{"compound": "Sr2La2LiCuS2Te4", "space_group": "C2/m", "system": "2 + 2 superlattice", "method": "DFT (PBEsol)", "electron effective mass m* [m_0]": 0.49}
{"compound": "RbAgC2", "space_group": "P4_2/mmc", "method": "DFT (r2SCAN)", "electron effective mass m* [m_0]": 0.41}
{"compound": "NaLiB2C2", "space_group": "P-6m2", "system": "SL with (m, n) = (4, 4)", "method": "DFT (PBEsol)", "electron effective mass m* [m_0]": 0.34}
{"compound": "CaCdSi2O6", "space_group": "P4/mmm", "system": "SL with (m, n) = (1, 1)", "method": "DFT (PBEsol)", "electron effective mass m* [m_0]": 0.57}
{"compound": "CdSiN2", "space_group": "I-42d", "method": "TM", "electron effective mass m* [m_0]": 0.31}
{"compound": "Ag2ScAlO4", "space_group": "P2/c", "system": "SL with (m, n) = (2, 2)", "method": "mBJ", "electron effective mass m* [m_0]": 0.61}
{"compound": "ZrTiSe2H2Br2", "space_group": "R3m", "system": "1 + 1 superlattice", "method": "r2SCAN+D3(BJ)", "electron effective mass m* [m_0]": 1.73}
{"compound": "BaSrGaNbO6", "space_group": "F-43m", "system": "1 + 1 superlattice", "method": "DFT (r2SCAN)", "remark": "doubtful", "electron effective mass m* [m_0]": 1.40}
{"compound": "Pb2SeS", "space_group": "P-3m1", "system": "SL with (m, n) = (3, 3)", "method": "DFT (r2SCAN)", "remark": "doubtful", "electron effective mass m* [m_0]": 0.16}
{"compound": "CaTlSeBr", "space_group": "R3m", "method": "r2SCAN+rVV10", "electron effective mass m* [m_0]": 1.14}
{"compound": "Cs2Zn2AsP", "space_group": "P-6m2", "system": "SL with (m, n) = (1, 1)", "method": "DFT (PBEsol)", "electron effective mass m* [m_0]": 0.33}
{"compound": "2H-GaAs", "method": "DFT (r2SCAN)", "electron effective mass m* [m_0]": 0.06, "lab value": "GaAs (phase not stated): electron mass = 0.0667 m_e (28 K, band-edge mass, conduction band minimum, cyclotron resonance)"}
{"compound": "Ba2SrMgSe2S2", "space_group": "Pm", "system": "1 + 1 superlattice", "method": "BEEF-vdW", "electron effective mass m* [m_0]": 0.47}
{"compound": "SrCu2O2", "space_group": "I4_1/amd", "method": "DFT (r2SCAN)", "electron effective mass m* [m_0]": 0.33}
{"compound": "Cs2Al2BiAsH2", "space_group": "P3m1", "system": "SL with (m, n) = (1, 1)", "method": "HISS", "electron effective mass m* [m_0]": 0.18}
{"compound": "PbCdSTe", "space_group": "R3m", "method": "DFT (LDA)", "electron effective mass m* [m_0]": 0.14}
{"compound": "MgCdS2", "space_group": "I-42d", "method": "DFT (r2SCAN)", "electron effective mass m* [m_0]": 0.24}
{"compound": "ZrSnSi2O8", "space_group": "P2/c", "system": "SL with (m, n) = (2, 2)", "method": "DFT (PBEsol)", "electron effective mass m* [m_0]": 0.53}
{"compound": "Pb3SnSeSTe2", "space_group": "Cm", "system": "1 + 1 superlattice", "method": "TM", "electron effective mass m* [m_0]": 0.23}
{"compound": "YLuNb2O8", "space_group": "P-1", "system": "SL with (m, n) = (2, 2)", "method": "DFT (PBEsol)", "remark": "doubtful", "electron effective mass m* [m_0]": 1.47}
{"compound": "RbK2Cu3P2", "space_group": "R-3m", "method": "DFT (r2SCAN)", "remark": "doubtful", "electron effective mass m* [m_0]": 0.41}
{"compound": "Bi2Se2ICl", "space_group": "P3m1", "system": "1 + 1 superlattice", "method": "optPBE-vdW", "electron effective mass m* [m_0]": 0.37}
{"compound": "KBaSb", "space_group": "P63/mmc", "method": "DFT (r2SCAN)", "electron effective mass m* [m_0]": 0.32}
{"compound": "CsScO2", "space_group": "R-3m", "method": "hybrid DFT (HSE06)", "electron effective mass m* [m_0]": 0.43}